Formula	Symmetry	Case	Functional	Result
nickel iron oxide (Ni11Fe2O14)	P-1	-	r2SCAN+U	density ρ 6.37 g/cc; ΔE vs. competing phases 35 meV atom⁻¹
manganese aluminum silicide (MnAlSi)	P4/nmm	-	DFT (PBEsol)	density ρ 5.10 g/cc; ΔE vs. competing phases -64 meV atom⁻¹
sodium lanthanum arsenide (Na3LaAs2)	P-3m1	-	DFT (r2SCAN)	density ρ 4.13 g/cc; ΔE vs. competing phases 57 meV atom⁻¹; E_coh 3.07 eV atom⁻¹
InBS3	R-3	-	r2SCAN+rVV10	density ρ 3.71 g/cc; ΔE vs. competing phases 79 meV atom⁻¹; E_coh 4.18 eV atom⁻¹
rubidium scandium fluoride (RbScF4)	Cmcm	-	DFT (r2SCAN)	density ρ 3.24 g/cc; ΔE vs. competing phases 19 meV atom⁻¹; E_coh 5.26 eV atom⁻¹
CoNiGa2 intermetallic	Fm-3m	nonmagnetic calculation	DFT (r2SCAN)	density ρ 9.09 g/cc; E_coh 3.99 eV atom⁻¹; DOS at the Fermi level 0.881 per eV per atom
WMoO6	P3	-	r2SCAN+U	density ρ 5.42 g/cc; ΔE vs. competing phases 14 meV atom⁻¹
LuZrBi2	P-3m1	-	r2SCAN+rVV10	density ρ 10.05 g/cc; ΔE vs. competing phases 58 meV atom⁻¹; E_coh 4.58 eV atom⁻¹; DOS at the Fermi level 0.46 per eV per atom
magnesium molybdenum nitride (MgMoN2)	R3m	-	DFT (r2SCAN)	density ρ 6.32 g/cc; ΔE vs. competing phases 39 meV atom⁻¹; E_coh 5.26 eV atom⁻¹
PtCuAl4 intermetallic	P4/mmm	-	DFT (r2SCAN)	density ρ 6.15 g/cc; ΔE vs. competing phases 4 meV atom⁻¹; E_coh 4.58 eV atom⁻¹; DOS at the Fermi level 0.35 per eV per atom
strontium tin selenide (SrSn3Se4)	Pm	-	r2SCAN+rVV10	density ρ 5.66 g/cc; ΔE vs. competing phases 31 meV atom⁻¹; E_coh 3.80 eV atom⁻¹
ZnBeS2	Pmn21	-	DFT (r2SCAN)	density ρ 3.40 g/cc; ΔE vs. competing phases 39 meV atom⁻¹; E_coh 3.86 eV atom⁻¹
magnesium titanium oxide (Mg3Ti2O7)	P-1	-	DFT (r2SCAN)	density ρ 3.48 g/cc; ΔE vs. competing phases 65 meV atom⁻¹; E_coh 6.00 eV atom⁻¹
titanium vanadium carbide (Ti2V3C4)	C2/m	-	DFT (r2SCAN)	density ρ 5.33 g/cc; ΔE vs. competing phases 43 meV atom⁻¹; E_coh 6.73 eV atom⁻¹; DOS at the Fermi level 0.42 per eV per atom
scandium iridium silicide (Sc3Ir2Si3)	Cmcm	-	DFT (r2SCAN)	density ρ 7.51 g/cc; ΔE vs. competing phases 40 meV atom⁻¹; E_coh 6.15 eV atom⁻¹; DOS at the Fermi level 0.41 per eV per atom
magnesium nickel tantalum oxide (MgNiTa4O12)	Cmmm	-	PBE0	density ρ 8.12 g/cc; ΔE vs. competing phases 1 meV atom⁻¹